First-principles data

Calculations on an Os dopant on a Ta site (Os_{Ta}) in C1 Ta1 (space group Fm-3m, cubic) with r²SCAN yield a Bader charge of Os of 0.76 e, a magnetic moment of Os of 0 μB, a relaxation volume of -1.4 Å³ and a shortest Os-C distance of 2.18 Å.